DFT results

Compound & Symmetry & System & Theory & Cubic forces at classical thermal displacements percent of harmonic & Four phonon percent of heat carrying phonons scattering & Tunnelling percent of conductivity \\
\hline
GaMoF$_6$ & R$\bar{3}$, no. 148 & at 600 kelvin & r²SCAN+U & 26 & 17 & 11 \\
TaSn$_2$ & Fddd, no. 70 & at 300 kelvin & DFT (r2SCAN) & 15 & 11 & 9 \\
Y$_2$Ni$_2$O$_7$ & Fd$\bar{3}$m, no. 227 & at 600 kelvin & r²SCAN+U & 18 & 16 & 15 \\
NiMnF$_6$ & R$\bar{3}$, no. 148 & at 300 kelvin & r²SCAN+U & 17 & 9 & 3 \\
Na5Pr4Ge4O16F & I-4 & at 300 K & DFT (r2SCAN) & 17 & 15 & 40 \\
Ba$_7$Ti(BO$_3$)$_6$ & R$\bar{3}$, no. 148 & at 300 kelvin & DFT (r2SCAN) & 14 & 10 & 30 \\
BaGeSe$_2$ & Pmc2$_1$, no. 26 & at 300 kelvin & r²SCAN+rVV10 & 21 & 5 & 5 \\
sudovikovite (platinum diselenide) & - & at 600 kelvin & r²SCAN+rVV10 & 20 & 8 & 0.00 \\
RhAsTe & P2$_1$3, no. 198 & at 600 kelvin & DFT (r2SCAN) & 17 & 9 & 2 \\
indium(III) antimonide-IV & Cmcm, no. 63 & at 300 kelvin & r²SCAN+rVV10 & 30 & 21 & 10 \\
FeTi$_4$(PO$_4$)$_6$ & P$\bar{1}$, no. 2 & at 300 kelvin & r²SCAN+U & 13 & 17 & 32 \\
triclinic CaNiO7P2 & P-1 & at 600 K & r²SCAN+U & 19 & 17 & 31 \\